DFT results

- (100)-oriented CoPtCu surface [I4mm], 4.0 Å thick film: DFT-r2SCAN work function 4.70 eV